Calculated properties

The reaction BuSH → SBu* + H* (by S-H scission; BuSH = butanethiol) on monoclinic HfO₂(1̄11) hydroxylated to 2.3 OH/nm² at terminal sites and 2.3 OH/nm² at bridging sites (1.31 nm² surface unit cell, gas-phase pressure of 10 Pa) was studied in transition-state theory on r2SCAN+rVV10 (remark: this method missed its lab check on sticking probabilities; the product can fall back, so it assumes a further step that takes 1 s; with estimated vibrations), where its log10 of net reaction events per site per second at 150 °C, disregarding competing reactions equals -0.7, its log10 of net reaction events per site per second at 250 °C, disregarding competing reactions equals -2.9, its log10 of net reaction events per site per second at 350 °C, disregarding competing reactions equals -4.8 and its log10 of net reaction events per site per second at 450 °C, disregarding competing reactions equals -6.0.